{"formula": "TaWRu6", "sg": "#123", "xc": "r2SCAN", "density of states within about 0.2 eV of the Fermi level [states/eV per atom]": 1.012}
{"formula": "Nb5W3", "sg": "#123", "xc": "LDA", "density of states within about 0.2 eV of the Fermi level [states/eV per atom]": 0.797}
{"formula": "NiCu", "sg": "#221", "xc": "HISS", "density of states within about 0.2 eV of the Fermi level [states/eV per atom]": 0.536, "spin polarisation near the Fermi level [%]": -60.05, "largest spin moment on one atom [μB]": 0.869}
{"formula": "Ag2ZnPbSe4", "sg": "#121", "case": "at p = 3 GPa", "xc": "PBEsol", "density of states within about 0.2 eV of the Fermi level [states/eV per atom]": 0.288}
{"formula": "YPdCdGe2", "sg": "I-4m2", "xc": "r2SCAN", "density of states within about 0.2 eV of the Fermi level [states/eV per atom]": 0.213}
{"formula": "vanadium monoselenide", "sg": "#194", "case": "uniaxial strain ∥ [0001]: -2%", "xc": "SCAN", "remark": "not the ground state", "density of states within about 0.2 eV of the Fermi level [states/eV per atom]": 0.082, "spin polarisation near the Fermi level [%]": 15.60, "largest spin moment on one atom [μB]": 2.639}
{"formula": "Lu2N", "sg": "#166", "xc": "PBEsol", "density of states within about 0.2 eV of the Fermi level [states/eV per atom]": 0.598, "mean Fermi velocity [10⁵ m/s]": 3.822, "shear modulus (Hill average) [GPa]": 53.82, "Young's modulus (Hill average) [GPa]": 136.8, "elastic constant C11 [GPa]": 218.2, "elastic constant C12 [GPa]": 60.88}
{"formula": "trigonal barium disilicide", "sg": "#164", "xc": "TM", "density of states within about 0.2 eV of the Fermi level [states/eV per atom]": 0.404, "mean Fermi velocity [10⁵ m/s]": 5.794}
{"formula": "SrRu2S4O2", "sg": "C2", "xc": "r2SCAN", "density of states within about 0.2 eV of the Fermi level [states/eV per atom]": 0.483}
{"formula": "BaAu3Si", "sg": "#160", "xc": "BEEF-vdW", "density of states within about 0.2 eV of the Fermi level [states/eV per atom]": 0.336}
{"formula": "Nb3Pd2", "sg": "#139", "case": "-3% (001) biaxial strain", "xc": "r2SCAN-L", "density of states within about 0.2 eV of the Fermi level [states/eV per atom]": 0.732}
{"formula": "LaLiAuAg", "sg": "#160", "case": "cell parameters taken from LaPdAuAg", "xc": "HSE03", "density of states within about 0.2 eV of the Fermi level [states/eV per atom]": 0.809, "mean Fermi velocity [10⁵ m/s]": 2.939}
{"formula": "ordered Sn0.4Si0.2Ge0.4", "sg": "#160", "case": "at p = 4 GPa", "xc": "vdW-DF3-opt1", "density of states within about 0.2 eV of the Fermi level [states/eV per atom]": 0.117}
{"formula": "Ti2Ge", "sg": "#140", "case": "cell parameters taken from Hf2Ge", "xc": "PBEsol", "density of states within about 0.2 eV of the Fermi level [states/eV per atom]": 0.674}
{"formula": "SrHgSn", "sg": "#186", "case": "uniaxial strain ∥ [0001]: -1%", "xc": "BEEF-vdW", "density of states within about 0.2 eV of the Fermi level [states/eV per atom]": 0.194, "energy relative to the unstrained cell [meV/atom]": 0.296, "uniaxial stress, positive in tension [GPa]": -0.277}
{"formula": "GdIr2Ga2", "sg": "I4/mmm", "xc": "OFR2", "density of states within about 0.2 eV of the Fermi level [states/eV per atom]": 0.497, "spin polarisation near the Fermi level [%]": -10.90, "largest spin moment on one atom [μB]": 6.682}